{"formula": "YScSn", "sg": "P4/nmm, #129", "case": "neutral Sc-site vacancy (V_Sc), 24-atom simulation cell, with respect to the elemental phases", "xc": "r2SCAN meta-GGA", "defect formation enthalpy ΔHf [eV]": 1.98}
{"formula": "Sc5Ga2N7", "sg": "C2/m, #12", "case": "neutral Ga-site vacancy (V_Ga), 42-atom simulation cell, with respect to the elemental phases", "xc": "r2SCAN+rVV10", "defect formation enthalpy ΔHf [eV]": 5.61}
{"formula": "K2Li3Br5", "sg": "C2/m, #12", "case": "neutral F interstitial (F_i), 30-atom simulation cell, with respect to the elemental phases", "xc": "DFT (PBEsol)", "defect formation enthalpy ΔHf [eV]": -1.48}
{"formula": "PtNi2B", "sg": "Cmcm", "case": "neutral Ni vacancy, 24-atom cell, from the pure elements", "xc": "HSE06 hybrid DFT", "remark": "doubtful: it includes the strain energy of another functional's geometry", "defect formation enthalpy ΔHf [eV]": 1.07}
{"formula": "In4Ga3P3As4", "sg": "Cm", "case": "neutral Ga-on-As antisite (site 1 of 4), 42-atom cell, from the pure elements", "xc": "r2SCAN meta-GGA", "remark": "doubtful", "defect formation enthalpy ΔHf [eV]": 2.15}
{"formula": "La2Ir3PtSn4", "sg": "P-4m2, #115", "case": "neutral native Pt interstitial (Pt_i), 30-atom simulation cell, with respect to the elemental phases", "xc": "MACE-MPA-0 (machine-learned potential)", "remark": "doubtful", "defect formation enthalpy ΔHf [eV]": -0.11}
{"formula": "W2SSe3", "sg": "P3m1, #156", "case": "neutral native W interstitial (W_i), 48-atom simulation cell, with respect to the elemental phases", "xc": "vdW-DF2", "remark": "doubtful: it includes the strain energy of another functional's geometry", "defect formation enthalpy ΔHf [eV]": 6.01}
{"formula": "Y4Au5In", "sg": "P4/mmm, #123", "case": "neutral Y antisite on the Au site (Y_Au) (next to 6 Au and 8 Y), 40-atom simulation cell, with respect to the elemental phases", "xc": "vdW-DF", "remark": "doubtful: it includes the strain energy of another functional's geometry", "defect formation enthalpy ΔHf [eV]": 3.14}